Calculated properties

1. gaseous RhMeF⁺, cation of: fluoro(methyl)rhodium: ωB97M-V//ωB97X-D3(BJ) lowest-energy spin multiplicity 3
2. wet-etch step in which aqueous HF2⁻ breaks the Si-N bond of the SiCN cluster model Si(NH2)3-N(CH3)SiH3, 3 additional explicit H₂O, etchant at 1 mol L⁻¹, associative reaction path: r²SCAN-D4/SMD//B3LYP-D4 (remark: this method missed its lab check; probably overstates the barrier, as another protonated group would leave first; ωB97M-V's Si-N barriers are far below those from measured etch rates) Gibbs free energy barrier at 25 °C (largest rise from the reactants or any preceding minimum) 57.7 kJ mol⁻¹, lg(k/s⁻¹) per bond from Eyring theory at 25 °C and c(etchant) = 1 mol/L 2.7
3. fluorinated anatase TiO2(101) at an F density of 10.3 per nm², reaction Ti* + 4 F* + 3 SiCl4(g) → Ti vacancy + TiFCl3(g) + 3 SiFCl3(g) at a top Ti atom (originally bonded to 4 O and 2 F), 1.16 nm² supercell: r²SCAN+rVV10 (remark: this method missed its lab check on which materials etch) ΔE_rxn per atom removed (overall reaction) 2.64 eV
4. amorphous InGaZnO4 (cooled at 270 K/ps), O atom (bonded to 1 In and 2 Ga at 1.83 to 2.38 Å), defect-free, quenched sample 6: LAK on r²SCAN geometries (remark: such values missed their lab check; a learned potential made the glass) ¹⁷O C_Q 5.41 MHz
5. bare NiAl(110), C atom (in C6H18N3Si; bonded to 3 H and N; one of 6 alike) of reacted SiH(NMe2)3 (split into C6H18N3Si (on Al and Ni) and H (on Ni)), coverage 1.08 per nm²: r²SCAN+rVV10 (remark: other products may be lower) bond length d(C-H) 1.09 angstrom, bond length d(C-N) 1.48 angstrom, vertical distance above the highest heavy atom of the adsorbate-free surface 3.0 angstrom
6. gaseous IrO2⁺, singlet, cation of: iridium dioxide: ωB97X-D3(BJ) harmonic vibrational wavenumber (mode 1 of 3, in increasing order) 164 1/cm, harmonic vibrational wavenumber (mode 2 of 3, in increasing order) 1070 1/cm, harmonic vibrational wavenumber (mode 3 of 3, in increasing order) 1115 1/cm
7. H-covered Si(001)-2×1, strained by +1.5% in its plane, reaction SiCl2(g) + H* → SiHCl2* (insertion in a surface bond) at a surface Si atom, 2.44 nm² supercell: r²SCAN+rVV10 ΔZPE‡ (transition state minus adsorbed state) -0.02 eV, ΔZPE of the transition state relative to the separated reactants -0.01 eV, zero-point vibrational contribution to ΔE_ads in the pre-reaction state 0.02 eV, change in zero-point energy from the separated reactants to the product 0.07 eV
8. β-Si3N4 (P63/m), Ge on Si's site next to interstitial O, charge -1, spin 1/2, about C1 symmetry, nucleus: Si with 4 N at 1.72 to 1.75 Å, 2.98 Å from the atom with the most spin: hybrid DFT (HSE06) (remark: this charge is never the stable one) integrated spin magnetization in the atom's Voronoi volume 0.000 electrons
9. cubic rocksalt (B1) AlN with magnesium and hafnium substituting 12.5% and 12.5% of the cations, respectively, fully relaxed Al36Mg6Hf6N48 supercell, one special quasi-random structure: DFT (r2SCAN) (remark: not checked against measurements) a-axis lattice constant 4.163 angstrom
10. the gas-phase dissociative electron attachment e⁻ + Ir(NMe2)3 → Ir(NMe2)2 + NMe2⁻: PBE0-D3(BJ)//ωB97X-D3(BJ) (remark: not checked against measurements) thermochemical onset at 0 K 2.55 eV
11. clean W(110) surface, reaction Hf(OtBu)4 → C16H35HfO4* + H* (by C-H scission; Hf(OtBu)4 = tetrakis(tert-butoxo)hafnium) at a full inhibitor layer of 3-hexyne (bound by hexyne → C6H9* + ½ H2; 3.4 per nm²), surface cell area 1.48 nm²: r²SCAN+rVV10 dTS(C–H), reacting atoms 1.64 angstrom, dTS(H–W), reacting atoms 2.20 angstrom, dTS(C–W), reacting atoms 2.44 angstrom
12. gas-phase reaction Si(CH3)2(N(CH3)2)2 + Si(NH2)(OSiH3)3 → Si(CH3)2(N(CH3)2)(NHSi(OSiH3)3) + HN(CH3)2, second reactant: a molecular model of an amino group on oxide; surface modeled: silicon oxynitride: ωB97X-D3(BJ) entropy change from separated reactants to the transition state on the singlet potential energy surface at 298 K and 1 bar -241.3 J/(mol K), ΔZPVE from the separated reactants to the singlet TS 12.9 kJ mol⁻¹
13. elementary step cyclo[C(CH(CH2)2)CCHC(CH3)(O)CCH]* -> cyclo[C(CH(CH)(CH2))CCHC(CH3)(O)CCH]* + H* on the Ru(10-15) surface: harmonic transition-state theory on r²SCAN+rVV10//rev-vdW-DF2 (remark: the same calculation in rev-vdW-DF2 missed its lab check on barriers) base-10 logarithm of the forward reaction rate constant in s⁻¹ at 200 °C 8.4, base-10 logarithm of the forward reaction rate constant in s⁻¹ at 300 °C 9.2, base-10 logarithm of the forward reaction rate constant in s⁻¹ at 400 °C 9.8, log10 of the reverse rate constant in s⁻¹ at 300 °C, per site at unit coverages 4.7
14. initially bare Si0.5Ge0.5(100), with buckled dimers (p(2×2)), after adsorbing 6.5 HF per nm², 1.23 nm² supercell: r²SCAN+rVV10 (remark: a rebuilt layer, which a real surface needn't reach; one random arrangement of the alloy) initial mean Bader charge on lifted surface Si with 3 bonds to added F -0.15 e, mean Bader charge after the modification, lifted surface Si bonded to 3 F of the added atoms 2.13 e, Si–Si distance prior to modification, averaged over the intact back bonds of a lifted surface Si that ends up bound to 3 added F 2.322 angstrom, avg. d(Si–Si) of intact backbonds after modification (lifted surface Si bound to 3 added F) 2.315 angstrom
15. coherently strained Re film on bare ZrN(100): DFT-PBEsol (remark: the same calculation in r2SCAN+rVV10 missed its lab check on wetting) ΔE per atom for adding monolayer 1 from unstrained bulk metal (< 0 for wetting) 2.85 eV, differential formation energy per atom of monolayer 2 (reference: unstrained bulk metal) -1.00 eV, differential formation energy per atom of monolayer 3 (reference: unstrained bulk metal) 0.60 eV, change in surface energy on adding the first monolayer, relative to the bulk metal 4.36 J/m2, per-atom atomization energy of the first adsorbed monolayer, to free atoms and the bare substrate 5.94 eV
16. gaseous GaCl3(PH3)⁻, doublet, in loosely held pieces, anion of: trichloro(phosphine)gallium: ωB97X-D3(BJ) net atomic charge of gallium in the Hirshfeld scheme 0.15 e, Hirshfeld net atomic charge on each chlorine -0.36 e, Hirshfeld Nα − Nβ for the Ga atom 0.69, Hirshfeld ρs per Cl atom 0.10